Simulation summary

Calculations on a C atom (bonded to O and 2 C) of intact adsorbed acetylacetone (enol) on bare CoSi$_2$(111) slab whose topmost trilayer is Si–Co–Si (coverage 0.91 per nm²) with r2SCAN ΔSCF on r2SCAN+rVV10 geometries (remark: not checked against measurements) yield a core-level C 1s binding-energy shift (relative to C bonded to O and 2 C in gaseous Hacac, 1.31, 1.38 and 1.49 Å from its heavy neighbours, after adding the adsorbate-free surface's work function) of -1.81 eV, an initial-state part of the C 1s shift (relative to C bonded to O and 2 C in gaseous Hacac, 1.31, 1.38 and 1.49 Å from its heavy neighbours, after adding the adsorbate-free surface's work function) of 2.01 eV and a final-state (screening) part of the C 1s shift (relative to C bonded to O and 2 C in gaseous Hacac, 1.31, 1.38 and 1.49 Å from its heavy neighbours, after adding the adsorbate-free surface's work function) of -3.82 eV.

Calculations on slip along [001] on the (100) plane of CuZn intermetallic (No. 221) with PBEsol on r2SCAN geometries (remark: not checked against measurements) yield a unstable stacking fault energy (relaxed only along the normal) of 1159 mJ/m².

Calculations on interstitial Cl in TiN (Fm-3m) (another low site, Cl takes a site of N and pushes that atom out, Cl next to 6 Ti and 10 N, host N displaced off the lattice sites, 0.13 Å from the nearest ideal N site) with r2SCAN+rVV10 on rescaled r2SCAN geometries (remark: not checked against measurements; the small cell strains the interstitial, raising its energy) yield a relative energy (above r2SCAN's most stable site, which has Cl next to 6 Ti and 6 N, host N displaced off the lattice sites; without zero-point energy) of 0.11 eV.

Calculations on H2 adsorbed on a full inhibitor layer of butyl(dimethylamino)dimethylsilane (bound by SiMe2(nBu)(NMe2) + H* → SiC6H15* + C2H7N; 0.7 per nm²) on methylated a-SiO$_2$ (SiOCH model) with 2.8 Si-CH$_3$ and 1.4 OH per nm² (1.45 nm² cell, gas at 10 Pa) with transition-state theory on r2SCAN+rVV10 (remark: this method missed its lab check on layers' densities and losses; one patch of a glass that a learned potential made; the slab may have a lower form) yield a log10 of the equilibrium fractional coverage by the intact molecule, ignoring reactions (250 °C) of -6.0.

With r2SCAN+rVV10, we obtain for Sr- and Mo-codoped o-ZrO$_2$ (Pca2₁), Sr at 6.25% and Mo at 6.25% of the cation sublattice (stress-free, one quasi-random Zr28Sr2Mo2O64 cell) (remark: functionals disagree widely) a mean static permittivity (at fixed strain) of 31.1, a static permittivity along the long axis a (at fixed strain) of 23.1, a static permittivity along b (at fixed strain) of 32.3 and a static permittivity along the polar axis c (at fixed strain) of 38.1.

Calculations on interstitial C at the asymmetric Σ51 (1 $\bar{4}$ 0)/($\bar{1}$0 $\bar{2}$ 7) GB (48.9°) in bcc Mo (site ranked 50 of 123 from the most stable by a learned potential, 0.81 solute atoms per nm²) with r2SCAN yield a shortest C-Mo distance of 2.08 Å, a Bader charge of the C solute of -1.49 e and a Voronoi volume of the C solute of 10.9 Å³.

Calculations on an O atom (bonded to 2 In and 1 Ga; 3.40 Å from the defect) at an O vacancy (charge +2; the missing O was bonded to 2 In and 2 Zn; nearest metals Zn at 2.1 Å, In at 2.3 Å, In at 2.4 Å, Zn at 2.6 Å and Ga at 3.2 Å) in amorphous InGaZnO4 with r2SCAN (remark: such values missed their lab check; a learned potential made the glass) yield a quadrupole coupling C_Q of ¹⁷O of 4.70 MHz and a field-gradient asymmetry η of 0.38.

With scalar-relativistic MP2, we obtain for the Y + Pb system (two neutral atoms in free space) (lowest electronic state found, relative to the separate atoms) (remark: not checked against measurements) an interaction energy (1 Å apart) of 288.1 eV.